Calculated properties

Compound	System	Functional	Remark	Result
reaction Al(C2H5)2(EtCp)* → Al(C2H5)(EtCp)* + C2H5* on Al-terminated NiAl(100)	-	RPBE//rev-vdW-DF2	this method puts whole depositions too far uphill; an adsorbate's ring lies on the surface, and has nearly left its metal	reaction energy (each species adsorbed separately) -0.52 eV
one Ag interstitial in FSG (SiOF) with 7% F	charge state +1, ground-state site in each structural model, averaged over models	r2SCAN	the glass is a bond-switching model	Bader charge of Ag 0.79 e; net spin moment 0.0 μB
fourth transition state in the aqueous cleavage of the Si-N bond of SiF₃-N(CH₃)SiH₃ (a cluster model of SiCN) by OH⁻	3 further explicit waters, etchant at 1 mol/L, associative path; at this point: Si-N breaks	ωB97M-V/SMD//B3LYP-D4	-	Si-N Wiberg bond order (bond to the leaving group) 0.26; intrinsic atomic orbital charge on the central Si 1.97 e; intrinsic atomic orbital charge on the leaving N -0.81 e
perovskite PbTiO3	(110) film at +2% biaxial strain, space group P1, pseudocubic axes a ≤ b	r2SCAN+rVV10	not checked against measurements	lattice constant a 3.857 Å; lattice constant b 4.139 Å; lattice constant c 4.066 Å; volume per formula unit 64.87 Å³; mean bond angle at the anions that join octahedra 164.8 degrees; largest deviation of a cell angle from 90° 1.9 degrees
a-InGaO (In:Ga = 2:1)	O atom (bonded to 2 In and 1 Ga at 1.84 to 2.11 Å), defect-free, melt-quenched sample 3	HSE06 on r2SCAN geometries	such values missed their lab check; a learned potential made the glass; the sign means little, as η is near 1	quadrupole coupling C_Q of ¹⁷O -4.27 MHz
amorphous HfO2 with 6.7 OH per nm²	Cl atom (bonded to Hf of the surface) of reacted SiMeCl3 (split into CH3Cl2Si (on O) and Cl (on Hf)), coverage 0.84 per nm²	r2SCAN+rVV10	one small patch, and a learned potential made the glass; other products may be lower	bond length Cl-Hf (to the surface) 2.56 Å; height above the adsorbate-free surface's top heavy atom -1.1 Å
gaseous Ta(NtBu)(NEt2)2	name: (tert-butylimido)bis(diethylamido)tantalum	binary-encounter-Bethe (BEB) theory on G0W0 levels//ωB97X-D3(BJ)	not checked against measurements	total electron-impact ionization cross section at 8 eV 0.367 Å²; total electron-impact ionization cross section at 10 eV 1.88 Å²; total electron-impact ionization cross section at 12 eV 3.78 Å²; total electron-impact ionization cross section at 15 eV 9.09 Å²; total electron-impact ionization cross section at 20 eV 20.2 Å²; total electron-impact ionization cross section at 30 eV 35.7 Å²
2-atom titanium cluster supported on the bare (101̄0) surface of wurtzite ZnO	lowest-energy motif found, surface reactions not excluded	r2SCAN+rVV10	may include a change of the surface itself; an atom lies within the surface; it reacts with the surface, and a lower structure may well be missing	shortest Ti-Ti distance within the cluster 3.28 Å; net Hirshfeld spin moment on the cluster 0.0 μB